Computed values

We ran r2SCAN meta-GGA on MgCd3Se4 (space group P3m1) (remark: without LO-TO splitting) and found that its highest optical phonon frequency at Γ is 292 cm^-1.
When Ti3RePd2 (space group P4/mmm) is calculated with r2SCAN meta-GGA (remark: without LO-TO splitting), the highest optical phonon frequency at Γ is 306 cm^-1.